Computed values

r2SCAN+rVV10 run on lone Rh atom on unsupported monolayer 1H-MoS2 with one S vacancy on the upper face, under 2% in-plane biaxial tension, activated state for permeation through the membrane finished: height above the sheet's mid-plane = -0.66 Å, Bader charge of Rh = -0.05 e, Hirshfeld moment of Rh = 0.11 μB, net spin moment = 1 μB, shortest Rh-S distance = 2.21 Å, shortest Rh-Mo distance = 2.37 Å
ωB97X-D3(BJ) run on gaseous MoF(OH)⁺, quartet, cation of: fluoro(hydroxo)molybdenum finished: Hirshfeld charge on the Mo atom = 1.12 e, Hirshfeld charge on the F atom = -0.16 e, Hirshfeld charge on the hydroxo ligand = 0.03 e, Hirshfeld spin population on the Mo atom = 2.93, Hirshfeld spin population on the F atom = 0.05, Hirshfeld spin population on the hydroxo ligand = 0.02
BEEF-vdW on rescaled rev-vdW-DF2 geometries run on substitutional Sn on the Rh site 3.3 Å below the Si-terminated (011) surface of MnP-type RhSi, indexed with b < a < c (remark: the same calculation in rev-vdW-DF2 missed its lab check on pure metals; a whole plane shifted sideways, so it may depend on the slab's size) finished: substitution energy (Sn taken from solid α-Sn, Rh returned to solid Rh) = 3.06 eV
HISS run on H_i in a-Ga-Zn-O (Ga:Zn = 1:2), S2 (156-atom structural model) (remark: a learned potential made the glass; not checked against measurements) finished: transition level below conduction band (+1/-1, between each charge's most stable site, counting only the hydride at -1) = -0.38 eV, transition level below conduction band (+1/-1, between each charge's most stable site) = -0.38 eV
HSE06 on r2SCAN+rVV10 geometries run on antipolar orthorhombic Pbca Hf0.5Zr0.5O2 with a lutetium cation fraction of 12.5% and a compensating oxygen-vacancy concentration of 3.12% of O sites, fully relaxed, single Hf14Zr14Lu4O62 SQS (remark: not checked against measurements) finished: calculated band gap (counting any defect levels) = 5.34 eV
r2SCAN run on an O vacancy with 2 N in place of 2 O beside it near the interface of amorphous Al2O3 on amorphous InGaZnO4, 2.0 Å into the amorphous Al2O3 from interface 1 (remark: one site in one model; a lower structure may be missing; includes a wider rearrangement of the stack; not checked against measurements) finished: passivation reaction energy (negative if exothermic) exchanging atoms with N2 molecules and O2 molecules (Fermi level at mid-gap of amorphous InGaZnO4) = 8.16 eV
PBEsol run on zinc-blende ZnS (No. 216), migration of the Cl_S–V_S pair, path: the lowest for long-range travel, charge +1 (remark: a rival form or path lies close; not checked against measurements) finished: migration volume (positive if pressure raises the barrier) = 30.7 Å³, slope of the migration barrier with tensile biaxial strain in the (001) plane (minimum over orientations) = -146 meV/%, slope of the migration barrier with tensile biaxial strain in the (001) plane (maximum over orientations) = -79 meV/%, slope of the migration barrier with tensile strain under uniaxial stress along [110] (minimum over orientations) = -125 meV/%, slope of the migration barrier with tensile strain under uniaxial stress along [110] (maximum over orientations) = -24 meV/%
optB88-vdW//rev-vdW-DF2 run on CHCCHC adsorbate on Co(0001) (remark: the same calculation in rev-vdW-DF2 missed its lab check) finished: formation energy (against CH4(g) and H2(g)) = 4.78 eV
r2SCAN-D4//ωB97X-D3(BJ) run on gaseous Ir(OH)⁺, quartet, cation of: hydroxoiridium (remark: the doublet is spin-contaminated, so the true gap may differ much) finished: electronic energy of the doublet relative to the quartet = 0.35 eV
HSE06 on r2SCAN+rVV10 geometries run on bilayer of WSSe (S-W-Se from the bottom) on MoSSe (S-Mo-Se from the bottom) in AbA CbC stacking, stacking sequence read from the bottom up, capital letters denote anions, lattice-matched by strain (remark: not checked against measurements) finished: valence band maximum relative to the vacuum above (at Γ) = -4.868 eV, share of the valence band maximum on layer 1 from the bottom = 78 %, share of the valence band maximum on layer 2 from the bottom = 22 %, conduction band minimum relative to the vacuum above (at K) = -3.260 eV, share of the conduction band minimum on layer 1 from the bottom = 0.00 %, share of the conduction band minimum on layer 2 from the bottom = 100 %
HSE06 run on K adatom on free-standing monolayer h-BN (remark: the electrons may not be bound; such values missed their lab check) finished: transition level above valence band (+1/0) = 3.22 eV, transition level relative to the vacuum level (+1/0) = -3.34 eV
r2SCAN+rVV10//rev-vdW-DF2 run on Ru(C2H5)Cp(CO)2 adsorbed on Ru(0001) precovered with 10.1 O per nm², slab cell with a surface area of 1.59 nm² (remark: the same calculation in rev-vdW-DF2 missed its lab check on clean surfaces) finished: adsorption energy (negative if bound) = -1.66 eV, change in adsorption energy from the clean surface (positive if weaker) = 1.66 eV
ωB97M-V/SMD//B3LYP-D4 run on Si-O bond breaking (Zr silicate cluster: Si(OH)3-OZr(OH)3, etchant: H3PO4, solvent: water), 3 additional explicit water molecules, 1 M etchant, associative mechanism (remark: this method missed its lab check; includes the metal's uptake of water; the metal may hold too few waters; forms with a further bridge, which can be much lower, were left out) finished: electronic energy of the reactant complex relative to the separated reactants = -155.9 kJ/mol, electronic energy of the first transition state relative to the separated reactants (Si-O forms) = -94.9 kJ/mol, electronic energy of the intermediate relative to the separated reactants (adduct) = -100.1 kJ/mol, electronic energy of the second transition state relative to the separated reactants (Si-O breaks) = -88.5 kJ/mol, electronic energy of the product complex relative to the separated reactants = -112.6 kJ/mol
r2SCAN+SOC + Boltzmann transport with a constant mean free path run on YNiAl2 (No. 63), r2SCAN-relaxed structure, a < c < b (remark: not checked against measurements) finished: transverse orbital magnetoresistance Δρ/ρ (averaged over three axes, with field times mean free path at 100 T nm) = 1.2 %, transverse orbital magnetoresistance Δρ/ρ (averaged over three axes, with field times mean free path at 1000 T nm) = 31 %, longitudinal orbital magnetoresistance Δρ/ρ (averaged over three axes, with field times mean free path at 100 T nm) = 0.24 %, longitudinal orbital magnetoresistance Δρ/ρ (averaged over three axes, with field times mean free path at 1000 T nm) = 6.7 %
ωB97M-V/SMD//B3LYP-D4 run on intermediate in the aqueous cleavage of the Si-N bond of Si(OH)3-NH2 (a cluster model of silicon nitride) by HF with HCl, 3 further explicit waters, etchant at 1 mol/L, its parts already together, associative path; at this point: adduct finished: Si-N Wiberg bond order (bond to the leaving group) = 0.44, intrinsic atomic orbital charge on the central Si = 1.92 e, intrinsic atomic orbital charge on the leaving N = -0.77 e, Si-F Wiberg bond order (new bond) = 0.52
ωB97M-V//PBE0-D3(BJ) run on gas-phase reaction Ti(NMe2)3(OEt) → Ti(NMe2)3(OH) + C2H4 (remark: not checked against measurements) finished: reaction enthalpy at 298 K = 64.6 kJ/mol, Gibbs energy of reaction at 298 K and 1 bar = 15 kJ/mol, Gibbs energy of reaction at 500 K and 1 bar = -21 kJ/mol, Gibbs energy of reaction at 700 K and 1 bar = -59 kJ/mol